Calculated properties

Q: What does DFT (PBEsol) give for BaSrHfTiO₆ in Pmm2 (remark: doubtful: it includes the strain energy of another functional's geometry)?
A: The formation energy from the elements is -3.3 eV atom⁻¹.

Task: estimate the DFT (PBE) result for A15 Nb3Ga in Pm-3n.
Answer: formation energy from the elements -0.2 eV atom⁻¹

Q: What does DFT (r2SCAN) give for scandium indium gallium nitride (ScInGa₂N₄) in P2/m (remark: doubtful: it includes the strain energy of another functional's geometry)?
A: The formation energy from the elements is -0.6 eV atom⁻¹.

Q: What does rev-vdW-DF2 give for Be₂Br₃Cl in Cm?
A: The formation energy from the elements is -1.3 eV atom⁻¹.

Q: What does PBE+D3(BJ) give for tetradymite-type Bi₂Se₂Te?
A: The formation energy from the elements is -0.3 eV atom⁻¹.
Experimentally, Bi2Se2Te (R-3m) has a formation enthalpy of -128 kJ/mol, or -0.265 eV/atom.

Q: What does DFT (PBE) give for LuYIr₆B₃C in P-6m2?
A: The formation energy from the elements is -0.5 eV atom⁻¹.

Task: estimate the PBE+D3(BJ) result for SbNbTe₄ in Pmn2₁.
Answer: formation energy from the elements -0.1 eV atom⁻¹

Task: estimate the PET-MAD-S 1.6+D3(BJ) (machine-learned potential) result for a sheet of HfPtS2Se2 in Pm (1 layer).
Answer: formation energy from the elements -0.9 eV atom⁻¹